Simulation summary

Crystal; Space group; System; Functional; Remark; Result; experiment
Mg6Al2ScGaO12; No. 6; -; MACE-MPA-0 (machine-learned potential); -; "aggregate shear-wave velocity VS 3.299 km s⁻¹; Debye temperature (elastic) 490.4 K"; -
HfSn2GeO8; No. 10; -; DFT (PBEsol); -; "mean separation ⟨d⟩ between tin and its 6 closest neighbors 2.064 Å; mean separation ⟨d⟩ between germanium and its 6 closest neighbors 1.941 Å"; -
Y3In3AlGaN8; Cm; -; DFT-LDA; -; volume 12.1 Å3/atom; -
SnGe3 (10-10); No. 164; 3.6 Å film, hydrogen-capped; DFT (r2SCAN); -; E_vac − E_VBM 4.86 eV; -
MgZnO2 (11-20); No. 156; 8.2 Å film; PBEsol+D3(BJ); -; E_vac − E_VBM 5.63 eV; -
ZrTa5C6; No. 164; substitutional nitrogen impurity at the carbon site (N_C) (site 1 of 3), 1 in 24; DFT (r2SCAN); -; density of states within about 0.4 eV of the Fermi energy 0.281 states/eV per atom; -
hcp gold; -; substitutional cadmium impurity (Cd_Au), 1 in 36; MACE-MPA-0 (machine-learned potential); -; ΔE_sub -0.52 eV; -
Sc6CdIn; No. 187; substitutional zirconium impurity at the scandium site (Zr_Sc) (site 2 of 2), 1 in 18; DFT (PBE); doubtful: the average over energy may be far from the value at the Fermi level itself, and can even change the other way; density of states within about 0.4 eV of the Fermi energy 1.343 states/eV per atom; -
Al2PAs (010); No. 8; 11.9 Å film; GLLB-SC; -; calculated band-gap energy 2.26 eV; -
SnSi4CGe4 (100); No. 44; 3.8 Å film; r²SCAN+D3(BJ); doubtful; work function 4.51 eV; -
IrCu6Al; No. 166; substitutional tin impurity at the aluminum site (Sn_Al), 1 in 4; SCAN; doubtful: it includes the strain energy of another functional's geometry; ΔE_sub 1.39 eV; -
TaNbAsP; No. 44; -; MACE-MPA-0 (machine-learned potential); -; bulk modulus K 201 GPa; -
SnSi3; No. 42; -; DFT (PBEsol); -; Debye temperature (elastic) 366.3 K; -
Co3Si (0001); No. 194; 7.8 Å film; DFT (PBE); -; work function 4.77 eV; -
TiGeSi (100); No. 15; 6.4 Å film; DFT (PBE); -; work function 4.24 eV; -
BiVC2; No. 156; free-standing 2D crystal, 2 layers; PBE+D3(BJ); doubtful; work function 4.30 eV; -
InGaN2; No. 31; -; revPBE; -; volume 14.2 Å3/atom; -
NiO; R-3m; -; SCAN; -; largest single-site spin moment (m_max) 1.568 μB; ordered moment 1.8 μB (NaCl type, rhombohedrally distorted, for Ni)
SnCd2F6; I4/mmm; -; DFT (PBE); -; "lattice parameter a 3.940 Å; unit-cell edge length c 16.98 Å; D_calc 5.763 g/cm^3; mean NN distance 2.403 Å; minimum nearest-neighbour distance 2.387 Å"; -
epsilon-cobalt monosilicide (001); -; 4.4 Å film; DFT (PBEsol); -; "mean NN distance 2.266 Å; geometric slab thickness excluding atomic radii 2.821 Å; minimum nearest-neighbour distance 2.254 Å"; -
SnO2; I4/m; (100) surface, 10.7 Å film; PBEsol+D3(BJ); doubtful: it includes the strain energy of another functional's geometry; surface energy per unit area 1.03 J m⁻²; -
Mg7ZnS8; No. 65; substitutional bismuth impurity at the magnesium site (Bi_Mg) (site 1 of 4), 1 in 21; DFT-LDA; doubtful: it includes the strain energy of another functional's geometry; ΔE_sub 4.10 eV; -
PbCdSeTe (11-20); No. 160; 6.5 Å film; DFT (PBE); -; "mean NN distance 2.781 Å; geometric slab thickness excluding atomic radii 5.300 Å; minimum nearest-neighbour distance 2.647 Å"; -
AgCdSb (110); No. 216; 11.6 Å film; DFT (PBE); -; work function 4.47 eV; -
PtNiSi2 (010); No. 26; 17.6 Å film; DFT (r2SCAN); doubtful: it includes the strain energy of another functional's geometry; surface energy per unit area 2.20 J m⁻²; -
Hf2TiN3 (010); No. 71; 6.7 Å film; r²SCAN+rVV10; -; density of states within about 0.2 eV of the Fermi energy 0.350 states/eV per atom; -
herzenbergite (tin monosulfide); -; (110) surface plane, 7.6 Å film; MS2; -; electron affinity 4.11 eV; SnS (Pnma): electron affinity 3.65 eV (single crystal, 300 K, XPS and IPES)
α-silicon nitride; No. 159; substitutional sulfur impurity at the nitrogen site (S_N) (site 4 of 4), 1 in 16; DFT (PBEsol); -; ΔE_sub 4.76 eV; -
cubic barium zirconate; -; substitutional calcium impurity at the barium site (Ca_Ba), 1 in 7; DFT-LDA; -; "lattice parameter a 4.152 Å; lattice volume change on a per-atom basis -0.666 %"; -
InGa2AlSb4 (11-20); No. 156; 4.4 Å film; DFT (PBEsol); -; surface energy per unit area 0.43 J m⁻²; -
In2AlP2As (010); No. 8; 6.2 Å film; DFT (PBEsol); -; E_vac − E_VBM 5.26 eV; -
ZrPtGe2 (100); No. 31; 4.1 Å film; DFT (r2SCAN); -; work function 4.59 eV; -